Simulation summary

MnSbS2Cl (C2/m) | r²SCAN | shortest Sb–S bond length 2.49 Å | shortest Mn–S bond length 2.51 Å | shortest Mn–Cl bond length 2.54 Å
FrCmO2 (P63/mmc, no. 194) | r²SCAN | closest curium–oxygen separation 2.42 Å | shortest Fr–O bond length 3.17 Å
AgAu14Sn (P4/mmm, no. 123) | r²SCAN | minimum Au–Au interatomic distance 2.90 Å | shortest Ag–Au bond length 2.93 Å | shortest Au–Sn bond length 2.93 Å
AlFrTe2 (C2/c, no. 15) | r2SCAN+rVV10 | shortest Al–Te bond length 2.63 Å | shortest Fr–Te bond length 4.00 Å
La2RhSe (Cmcm, no. 63) | r2SCAN+rVV10 | shortest La–Rh bond length 2.85 Å | shortest La–Se bond length 3.05 Å
CeYBr5 (P21/m) | r2SCAN+rVV10 | shortest Y–Br bond length 2.87 Å | shortest Ce–Br bond length 3.01 Å
V2O5 (Pbam) | r²SCAN | shortest V–O bond length 1.61 Å
CsMnS2 (C2/m) | r2SCAN+rVV10 | shortest Mn–S bond length 2.25 Å | shortest Cs–S bond length 3.50 Å
ordered K0.5Na1.5ZnGe (Pm, no. 6) | r²SCAN | shortest Zn–Ge bond length 2.40 Å | shortest Na–Ge bond length 3.11 Å | minimum Na–Na interatomic distance 3.27 Å | shortest K–Ge bond length 3.32 Å
NaS6Ti3 (R-3, no. 148) | r²SCAN | shortest Ti–S bond length 2.42 Å | shortest Na–S bond length 2.89 Å
Br7Cu2Pb2 (C2/m, no. 12) | r2SCAN+rVV10 | shortest Cu–Br bond length 2.39 Å | shortest Pb–Br bond length 2.98 Å
AuBa3Si2 (P21/c, no. 14) | r²SCAN | shortest Au–Si bond length 2.50 Å | minimum Si–Si interatomic distance 2.50 Å | shortest Ba–Si bond length 3.31 Å
Al3CoSc8 (P63mc, no. 186) | r²SCAN | shortest Sc–Co bond length 2.53 Å | shortest Sc–Al bond length 2.82 Å
BaSrNiGa (R3m) | r2SCAN+rVV10 | shortest Ni–Ga bond length 2.47 Å | shortest Sr–Ga bond length 3.20 Å | shortest Ba–Ni bond length 3.30 Å
AlC2Hf4Te (P-6m2, no. 187) | r²SCAN | shortest Hf–C bond length 2.29 Å | shortest Hf–Te bond length 2.92 Å | shortest Hf–Al bond length 3.01 Å
Cr3Ir4W (I4/mmm, no. 139) | r²SCAN | shortest Cr–Ir bond length 2.68 Å | shortest W–Ir bond length 2.68 Å